Computed values

- tetragonal strontium cobalt germanide SrCo2Ge2 in I4/mmm: r2SCAN meta-GGA average on-site harmonic force constant for strontium 85 N/m, average on-site harmonic force constant for cobalt 143 N/m, average on-site harmonic force constant for germanium 148 N/m
- monoclinic NaGeO(AsO4) in C2/c: r2SCAN meta-GGA average on-site harmonic force constant for sodium 62 N/m, average on-site harmonic force constant for germanium 405 N/m, average on-site harmonic force constant for arsenic 785 N/m, average on-site harmonic force constant for oxygen 279 N/m
- Ba2H3Br in P-3m1: r2SCAN meta-GGA average on-site harmonic force constant for barium 79 N/m, average on-site harmonic force constant for hydrogen 34 N/m, average on-site harmonic force constant for bromine 34 N/m
- monoclinic ordered GeSe0.5S0.5 in P21/m: r²SCAN+rVV10 average on-site harmonic force constant for germanium 96 N/m, average on-site harmonic force constant for selenium 108 N/m, average on-site harmonic force constant for sulfur 104 N/m
- MgGa2GeN4 in I-42m: r2SCAN meta-GGA average on-site harmonic force constant for magnesium 202 N/m, average on-site harmonic force constant for gallium 289 N/m, average on-site harmonic force constant for germanium 450 N/m, average on-site harmonic force constant for nitrogen 306 N/m
- tetragonal ordered Mg0.25Hg0.5Cd0.25Se in I-42m: r²SCAN+rVV10 average on-site harmonic force constant for magnesium 96 N/m, average on-site harmonic force constant for mercury 68 N/m, average on-site harmonic force constant for cadmium 88 N/m, average on-site harmonic force constant for selenium 113 N/m
- hexagonal manganese tin oxide Mn3SnO8 in P63mc: r²SCAN+U average on-site harmonic force constant for manganese 467 N/m, average on-site harmonic force constant for tin 390 N/m, average on-site harmonic force constant for oxygen 246 N/m
- tetragonal PrOI (praseodymium oxyiodide) in P4/nmm: r²SCAN+rVV10 average on-site harmonic force constant for praseodymium 198 N/m, average on-site harmonic force constant for oxygen 162 N/m, average on-site harmonic force constant for iodine 49 N/m
- rorisite (calcium fluorochloride): r2SCAN meta-GGA average on-site harmonic force constant for calcium 100 N/m, average on-site harmonic force constant for chlorine 61 N/m, average on-site harmonic force constant for fluorine 93 N/m
- vacancy-ordered double perovskite cesium hexachlorotungstate(IV): r²SCAN+U+rVV10 average on-site harmonic force constant for cesium 29 N/m, average on-site harmonic force constant for tungsten 305 N/m, average on-site harmonic force constant for chlorine 76 N/m
- triclinic C8H18Cl4Si2 in P-1: r²SCAN+rVV10 average on-site harmonic force constant for silicon 365 N/m, average on-site harmonic force constant for carbon 765 N/m, average on-site harmonic force constant for hydrogen 222 N/m, average on-site harmonic force constant for chlorine 107 N/m
- cubic Zn2TiO4 (zinc orthotitanate) in Fd-3m: r2SCAN meta-GGA average on-site harmonic force constant for zinc 139 N/m, average on-site harmonic force constant for titanium 498 N/m, average on-site harmonic force constant for oxygen 191 N/m
- half-Heusler MgAuSn in F-43m: r2SCAN meta-GGA average on-site harmonic force constant for magnesium 62 N/m, average on-site harmonic force constant for gold 103 N/m, average on-site harmonic force constant for tin 106 N/m
- Mg3MnO2(BO3)2 in C2/m: r²SCAN+U average on-site harmonic force constant for magnesium 180 N/m, average on-site harmonic force constant for manganese 445 N/m, average on-site harmonic force constant for boron 626 N/m, average on-site harmonic force constant for oxygen 319 N/m
- monoclinic barium ruthenium oxide Ba2Ru3O10 in C2/m: r2SCAN meta-GGA average on-site harmonic force constant for barium 85 N/m, average on-site harmonic force constant for ruthenium 535 N/m, average on-site harmonic force constant for oxygen 198 N/m
- rhombohedral calcium manganese fluoride CaMnF6 in R-3: r²SCAN+U average on-site harmonic force constant for calcium 136 N/m, average on-site harmonic force constant for manganese 669 N/m, average on-site harmonic force constant for fluorine 148 N/m
- C4H16B2N2 in P-1: r²SCAN+rVV10 average on-site harmonic force constant for carbon 850 N/m, average on-site harmonic force constant for hydrogen 209 N/m, average on-site harmonic force constant for boron 516 N/m, average on-site harmonic force constant for nitrogen 683 N/m
- ThRh2Si2 in I4/mmm: r2SCAN meta-GGA average on-site harmonic force constant for thorium 138 N/m, average on-site harmonic force constant for rhodium 188 N/m, average on-site harmonic force constant for silicon 166 N/m
- rhombohedral PtSe2 (platinum diselenide) in R-3m: r²SCAN+rVV10 average on-site harmonic force constant for platinum 295 N/m, average on-site harmonic force constant for selenium 157 N/m
- TlAlSe2 in I4/mcm: r²SCAN+rVV10 average on-site harmonic force constant for thallium 30 N/m, average on-site harmonic force constant for aluminum 162 N/m, average on-site harmonic force constant for selenium 111 N/m
- WC-type zirconium monotelluride: r2SCAN meta-GGA average on-site harmonic force constant for zirconium 157 N/m, average on-site harmonic force constant for tellurium 158 N/m
- CaIn in Pm-3m: r2SCAN meta-GGA average on-site harmonic force constant for calcium 59 N/m, average on-site harmonic force constant for indium 45 N/m
- orthorhombic magnesium tin oxide MgSn2O5 in Cmcm: r2SCAN meta-GGA average on-site harmonic force constant for magnesium 162 N/m, average on-site harmonic force constant for tin 431 N/m, average on-site harmonic force constant for oxygen 229 N/m
- triclinic potassium lithium niobium oxide KLi4NbO5 in P-1: r2SCAN meta-GGA average on-site harmonic force constant for potassium 43 N/m, average on-site harmonic force constant for lithium 90 N/m, average on-site harmonic force constant for niobium 565 N/m, average on-site harmonic force constant for oxygen 196 N/m